DFT results

Compound & Space group & Case & Theory & Remark & Result \\
\hline
Ca4CuGa & I422 & neutral Cu vacancy, 24-atom cell & AM05 & - & electronic DOS in a window of about ±0.4 eV centered on the Fermi energy 0.906 states/eV per atom \\
Cu2HgGeSe2Te2 & C2 & I substituting for Te, 1 in 8 & BEEF-vdW & - & electronic DOS in a window of about ±0.4 eV centered on the Fermi energy 0.159 states/eV per atom \\
Mo$_3$VSe$_8$ & #25 & - & r2SCAN+rVV10 & - & electronic DOS in a window of about ±0.4 eV centered on the Fermi energy 0.337 states/eV per atom \\
MgPd$_{14}$In & #123 & neutral H interstitial, 32-site supercell & PBEsol & - & electronic DOS in a window of about ±0.4 eV centered on the Fermi energy 1.152 states/eV per atom \\
Sc$_3$ZrO & #8 & neutral Zr vacancy defect (13-fold site), 30-site supercell & HSE06 & - & electronic DOS in a window of about ±0.4 eV centered on the Fermi energy 0.727 states/eV per atom \\
Cr & #229 & substitutional vanadium, 1/32 substitution & r2SCAN+rVV10 & - & electronic DOS in a window of about ±0.4 eV centered on the Fermi energy 0.637 states/eV per atom \\
La2Co3NiSi4 & C222 & - & HSE06 & - & electronic DOS in a window of about ±0.4 eV centered on the Fermi energy 0.365 states/eV per atom; degree of spin polarisation around E$_F$ 7.45 %; largest atomic spin magnetic moment 1.664 Bohr magnetons \\
ZrSc$_3$N$_4$ & #221 & neutral Zr vacancy defect, 32-site supercell & LAK & - & electronic DOS in a window of about ±0.4 eV centered on the Fermi energy 0.009 states/eV per atom \\
TiTaGe & #157 & Ti-site Nb, 1/9 substitution & r2SCAN+SOC & - & electronic DOS in a window of about ±0.4 eV centered on the Fermi energy 0.754 states/eV per atom \\
Ti$_5$In$_3$ & #65 & - & optB88-vdW & - & electronic DOS in a window of about ±0.4 eV centered on the Fermi energy 1.263 states/eV per atom \\
α-Ta$_2$C & #164 & Ta-site Ga, 1/18 substitution & optPBE-vdW & - & electronic DOS in a window of about ±0.4 eV centered on the Fermi energy 0.312 states/eV per atom \\
RhCo$_2$Ir$_6$ & #71 & - & PBEsol & doubtful & electronic DOS in a window of about ±0.4 eV centered on the Fermi energy 1.179 states/eV per atom; largest atomic spin magnetic moment 0.598 Bohr magnetons; energy relative to the composition-weighted average of RhCo$_8$ and RhIr$_8$ in their I4/mmm forms -0.517 meV per atom \\
MgLaRhSi$_2$ & #119 & Si-site Bi, 1/10 substitution & HISS & - & electronic DOS in a window of about ±0.4 eV centered on the Fermi energy 0.288 states/eV per atom \\
Hf$_4$Co$_7$Ge$_6$ & #229 & - & WC & - & electronic DOS in a window of about ±0.4 eV centered on the Fermi energy 0.516 states/eV per atom \\
La$_3$Al$_4$Ge$_2$ & #12 & - & OFR2 & - & electronic DOS in a window of about ±0.4 eV centered on the Fermi energy 0.382 states/eV per atom \\
In6GaTe4Se3 & Cm & - & PBEsol & - & electronic DOS in a window of about ±0.4 eV centered on the Fermi energy 0.425 states/eV per atom \\
ZrNi$_2$Si$_2$ & #139 & Ni-site In, 1/10 substitution & PBEsol & - & electronic DOS in a window of about ±0.4 eV centered on the Fermi energy 0.483 states/eV per atom \\
PtNi$_3$B$_2$ & #42 & - & TPSS & - & electronic DOS in a window of about ±0.4 eV centered on the Fermi energy 0.601 states/eV per atom \\
SrBiAs & #15 & Sr-site K, 1/10 substitution & HSE06 & doubtful & electronic DOS in a window of about ±0.4 eV centered on the Fermi energy 0.265 states/eV per atom \\
MgZn$_5$Sc$_3$As$_6$ & #146 & - & HISS & - & electronic DOS in a window of about ±0.4 eV centered on the Fermi energy 0.345 states/eV per atom \\
TiTaCo$_3$Cu & #160 & neutral Ti vacancy defect, 24-site supercell & r2SCAN+rVV10 & - & electronic DOS in a window of about ±0.4 eV centered on the Fermi energy 0.974 states/eV per atom; degree of spin polarisation around E$_F$ -11.01 %; net spin magnetization integrated over the cell 12.13 Bohr magnetons; largest atomic spin magnetic moment 1.558 Bohr magnetons \\
Ir$_3$S$_8$ & #148 & S-site N (3-fold site), 1/24 substitution & HSE06 & doubtful: the cells may differ in a second way, such as a distortion that only some of them made, so their differences needn't come from the stated change & electronic DOS in a window of about ±0.4 eV centered on the Fermi energy 0.033 states/eV per atom \\
Fe$_5$Ge$_3$ & #15 & Fe-site Mo (site 1 of 3), 1/20 substitution & PBEsol & - & electronic DOS in a window of about ±0.4 eV centered on the Fermi energy 0.935 states/eV per atom; degree of spin polarisation around E$_F$ -34.26 %; net spin magnetization integrated over the cell 31.6 Bohr magnetons; largest atomic spin magnetic moment 2.203 Bohr magnetons \\
Ta$_3$Nb$_4$N$_7$ & #38 & - & PBEsol & - & electronic DOS in a window of about ±0.4 eV centered on the Fermi energy 0.126 states/eV per atom \\
VPtAl$_2$ & #123 & Pt-site Au, 1/8 substitution & SOGGA & doubtful: the average over energy may be far from the value at the Fermi level itself, and can even change the other way & electronic DOS in a window of about ±0.4 eV centered on the Fermi energy 0.757 states/eV per atom \\
CaPd$_2$GeSi & #129 & neutral Ca vacancy defect, 30-site supercell & PBEsol & - & electronic DOS in a window of about ±0.4 eV centered on the Fermi energy 0.497 states/eV per atom \\
LiFePb$_2$O$_6$ & #146 & neutral Fe vacancy defect, 40-site supercell & HSE06 & doubtful: the cells may be in different spin or electronic states, so their differences needn't come from the stated change & electronic DOS in a window of about ±0.4 eV centered on the Fermi energy 0.000 states/eV per atom; net spin magnetization integrated over the cell 6 Bohr magnetons; largest atomic spin magnetic moment 1.800 Bohr magnetons \\
CaMgSn6 & P4/mmm & Y substituting for Ca, 1 in 4 & r²SCAN & - & electronic DOS in a window of about ±0.4 eV centered on the Fermi energy 0.440 states/eV per atom \\
Pd$_3$AgCu$_2$ & #123 & neutral H interstitial, 24-site supercell & r²SCAN & - & electronic DOS in a window of about ±0.4 eV centered on the Fermi energy 0.751 states/eV per atom \\
Ti$_2$NbCu$_{12}$ & #87 & - & r2SCAN+rVV10 & - & electronic DOS in a window of about ±0.4 eV centered on the Fermi energy 0.541 states/eV per atom \\
B1 ScS & - & Sc-site Nb, 1/16 substitution & r2SCAN+rVV10 & - & electronic DOS in a window of about ±0.4 eV centered on the Fermi energy 0.553 states/eV per atom \\
ZrIn2Ga & I4/mmm & - & PBEsol & - & electronic DOS in a window of about ±0.4 eV centered on the Fermi energy 0.324 states/eV per atom \\